DFT results

crystal	space group	case	method	median free path of the heat carriers [nm]	median group velocity of heat-carrying phonons [km/s]	τ<sub>median</sub> of heat-conducting phonons [ps]
Cu2MnSiTe4	I-42m	at 300 K	r2SCAN+rVV10	110	1.9	59